Crystal	System	Theory	Remark	Zn 1s BE shift (initial state only) vs. mean Zn BE of the defect-free film [eV]	Zn 1s binding energy shift without final-state effects, relative to the same atom in the absence of the defect [eV]
InGaZnO<sub>4</sub> quenched into the amorphous state at 3 K ps⁻¹	Zn atom (bonded to 5 O; to 4 O without the defect; 2.47 Å from the defect) at interstitial H (charge -1; as a hydroxyl; nearest metals Ga at 2.4 Å, Ga at 2.4 Å, Zn at 2.5 Å, In at 3.1 Å and In at 3.2 Å)	DFT-r2SCAN	not checked against measurements; a learned potential made the glass; metals trap two of the electrons, and in HSE06 such forms are almost never as stable as charge +1; includes a lasting rearrangement of the glass; without the cell's charged background, about 0.2 eV higher per unit of positive charge; with the core hole its sign may differ	0.00	-0.13